Formula  Space group  System  Method  Remark  Result  experiment
BaAg2AlSn  No. 44  -  HSE  -  calculated band gap 0.00 eV  -
CaCoMnGe2  I-4m2  -  LAK  doubtful: it includes the strain energy of another functional's geometry  formation energy from the elements -0.27 eV/atom  -
wurtzite BP  -  uniaxial strain ε = -3.6% along [0001]  GW (G0W0@r2SCAN)  -  calculated band gap 1.70 eV  unstrained BP (F-43m): band gap 2.0 eV (298 K)
PbZn3Te4  R3m  -  r²SCAN  -  calculated minimum direct band gap 1.486 eV  -
LiSnGaF6  No. 149  -  PET-MAD-S 1.6 (machine-learned potential)  -  formation energy from the elements -2.81 eV/atom  -
ordered SiSbTe0.5Se2.5  No. 1  2 GPa  rVV10  without LO-TO splitting  top zone-centre optical mode 509 cm^-1  -
BaSm2O3  No. 164  fixed BaLa2O3 cell  GGA-PBEsol  -  magnetic moment 1.93 μB per atom  -
B1 GaN  -  -  GGA-PBEsol  doubtful: two programs disagree under PBEsol  lattice thermal conductivity (κ_xx + κ_yy + κ_zz)/3 at 300 K 9.006 W/m·K; average lattice thermal conductivity of the isotopically pure crystal at 300 K 9.053 W/m·K  GaN (P63mc): thermal conductivity 2 W/(cm K) (300 K)
RuRh2Zn  No. 123  -  r²SCAN  -  mass density 11.44 g/cm3; mean nearest-neighbour distance 2.649 angstrom; a-axis length 2.727 angstrom; c 7.267 angstrom; average nearest-neighbor distance at the 12-coordinate Zn site 2.675 angstrom  -
Cs2SrF4  I4/mmm  -0.5% biaxial strain in the (001) plane  PET-OMAD-S+D3(BJ) (machine-learned potential)  -  min. optical phonon freq. at Γ (imag. as negative) 25.84 cm^-1  -
ScSeF  No. 63  -  MS0  doubtful: it includes the strain energy of another functional's geometry  formation energy from the elements -2.78 eV/atom  -
Zn6Te5Se  No. 8  -  PET-MAD-S 1.6 (machine-learned potential)  -  Debye temperature (elastic) 229.9 K  -
ordered Cd0.5Hg0.5S0.25Se0.75  No. 156  -  DFT-LDA  without LO-TO splitting  top zone-centre optical mode 264 cm^-1  -
Na2SrPbI6  No. 146  -  r²SCAN  -  hole effective mass (harmonic mean over directions) 1.781 m_e  -
ordered Zn0.2Cd0.8Se0.2Te0.8  No. 44  -  LAK  doubtful: it includes the strain energy of another functional's geometry  formation energy from the elements -0.63 eV/atom  -
NbCu5  No. 65  -  DFT-LDA  -  D(E) averaged from about 0.2 eV below to about 0.2 eV above E_F 0.414 states/eV per atom  -